First-principles data

- InGa6As7 in No. 160, neutral Ga monovacancy (site 4 of 6), 42 atoms/cell: r2SCAN (remark: doubtful: the moment doesn't fit the electron count, so bands are partly filled on this k-mesh) total spin magnetic moment of the cell 1.516 μ_B, largest single-site spin moment (m_max) 0.215 μ_B